ordered Mo0.5W0.5N2 (Pmm2); optB86b-vdW; mixing energy relative to MoN2 and WN2 in the P-6m2 structure: -0.670 meV/atom